| Compound | Symmetry | System | Theory | Remark | Highest-frequency Γ mode without LO–TO splitting [1/cm] |
|---|---|---|---|---|---|
| Sr2TiNbO6 | P4/mmm | -3% biaxial strain in the (001) plane | MACE-MPA-0 (machine-learned potential) | without LO-TO splitting | 798 |